crystal  symmetry  case  theory  result
C3Si2W  Imm2, no. 44  +1.5% axial strain in the [001] direction  DFT (r2SCAN)  longest distance from Si to its first shell of neighbours 1.906 Å; mean transverse strain -0.455 %
Ir3Li3Si2SnTi3  Imm2, no. 44  -  hybrid DFT (HSE06)  longest distance from Si to its first shell of neighbours 2.602 Å
Ge2SiSn  Pmm2, no. 25  -0.8% axial strain in the [100] direction  DFT (r2SCAN)  longest distance from Si to its first shell of neighbours 2.576 Å; mean transverse strain 0.149 %
CrB-type CaSi  -  -1% axial strain in the [100] direction  DFT (r2SCAN)  longest distance from Si to its first shell of neighbours 2.443 Å; mean transverse strain 0.225 %
GeSiCSn  Cc  at 10 GPa  hybrid DFT (HSE06)  longest distance from Si to its first shell of neighbours 1.877 Å; change in volume -7.266 %
Si2Sn3  Imm2, no. 44  +1% axial strain in the [010] direction  DFT (r2SCAN)  longest distance from Si to its first shell of neighbours 2.636 Å; mean transverse strain -0.227 %
O2Si  Cc, no. 9  ε_biax = -0.8% in the (010) plane  DFT (r2SCAN)  longest distance from Si to its first shell of neighbours 1.615 Å
Ge4Si3C  Pm  -3.6% biaxial strain in the (100) plane  DFT (r2SCAN)  longest distance from Si to its first shell of neighbours 2.460 Å; strain normal to the (100) plane 1.607 %
GeNi2Si5Sr2  Amm2, no. 38  -  DFT (r2SCAN)  longest distance from Si to its first shell of neighbours 2.552 Å
Ge2PbSi  C2/m, no. 12  +2% axial strain in the [010] direction  DFT (r2SCAN)  longest distance from Si to its first shell of neighbours 2.689 Å; mean transverse strain -0.497 %
Cu2S3Si  Cmc21, no. 36  +1% axial strain in the [100] direction  DFT (r2SCAN)  longest distance from Si to its first shell of neighbours 2.249 Å; mean transverse strain -0.276 %
GeHfO8Si2  Cmm2, no. 35  at 1.5 GPa  DFT (r2SCAN)  longest distance from Si to its first shell of neighbours 1.900 Å; change in volume -0.573 %
Si7Sn5  Cm, no. 8  at 3 GPa  DFT (PBEsol)  longest distance from Si to its first shell of neighbours 2.612 Å; change in volume -5.090 %
Mo2Si4TaTi  Pmm2, no. 25  +1.5% axial strain in the [010] direction  DFT (r2SCAN)  longest distance from Si to its first shell of neighbours 3.091 Å; mean transverse strain -0.549 %
C3Si5  Amm2, no. 38  at 12 GPa  DFT (PBEsol)  longest distance from Si to its first shell of neighbours 1.941 Å; change in volume -7.443 %
CSi  I212121, no. 24  ε_biax = -0.5% in the (001) plane  DFT (r2SCAN)  longest distance from Si to its first shell of neighbours 2.221 Å; strain normal to the (001) plane 0.326 %
MgO3Si post-perovskite  -  +2% axial strain in the [010] direction  DFT (r2SCAN)  longest distance from Si to its first shell of neighbours 1.810 Å; mean transverse strain -0.217 %
GeSi3  P2/m, no. 10  ε_biax = -1% in the (010) plane  hybrid DFT (HSE06)  longest distance from Si to its first shell of neighbours 2.395 Å; strain normal to the (010) plane 0.465 %
C49 Si2Ti  -  +1.5% axial strain in the [001] direction  DFT (r2SCAN)  longest distance from Si to its first shell of neighbours 3.166 Å; mean transverse strain -0.363 %
Y2Fe4Si3Ge  Amm2  -  DFT (r2SCAN)  longest distance from Si to its first shell of neighbours 2.246 Å
GeSiSn2  Fmm2, no. 42  ε_biax = -1.5% in the (100) plane  DFT (r2SCAN)  longest distance from Si to its first shell of neighbours 2.602 Å; strain normal to the (100) plane 1.050 %